Task: estimate the SOGGA result for a (010) film of Rb2NiS2 (about 11 Å thick (on the ordered crystal's own axes), with O for the outermost S) (remark: doubtful: the gap is so narrow that the bands may be crossed or inverted).
Answer: theoretical smallest valence-to-conduction band gap at the same k-point 0.439 eV

Task: estimate the r²SCAN result for a (100)-oriented CaPd4In2 surface (P42/mnm, tetragonal) (3.9 Å film).
Answer: average distance from each atom to its closest neighbor 2.671 Å, geometric slab thickness excluding atomic radii 4.122 Å and minimum interatomic distance 2.547 Å

Task: estimate the MS0 result for a (110)-oriented Fr2ScInCl6 surface (Fm-3m, cubic) (15.4 Å film).
Answer: ionisation energy 6.16 eV

Task: estimate the PBEsol result for a Ga-for-Al substitution (next to 6 Ag and 4 Al) in YAg7Al5 (C2, monoclinic) (1 in 10).
Answer: energy of substitution 0.06 eV